Calculated properties

Task: estimate the PBEsol + transition-state theory with r2SCAN vibrations result for the titanium silicide TiSi2 [Cmcm] (Si excess of 0.2 at.%) (remark: the same calculation in r2SCAN missed its lab check on diffusion in compounds; leaves out a mechanism that could be faster; a lower path may exist).
Answer: activation energy for net-transport (non-tracer) diffusion of Ti along the c axis at 300 °C 3.86 eV, log10 of the mass-transport (non-tracer) diffusion coefficient of Ti along the c axis in cm²/s at 100 °C -52.5, log10 of the mass-transport (non-tracer) diffusion coefficient of Ti along the c axis in cm²/s at 300 °C -34.3 and log10 of the mass-transport (non-tracer) diffusion coefficient of Ti along the c axis in cm²/s at 400 °C -29.3